Computed values

Calculations on Al at the Σ9 (114)[1-10] symmetric tilt grain boundary in fcc Rh (0.82 solute atoms per nm²) with RPBE (remark: the same calculation in r2SCAN missed its lab check) yield a segregation energy at the most stable site, relative to the most stable site in bulk Rh (negative = bound) of -0.16 eV.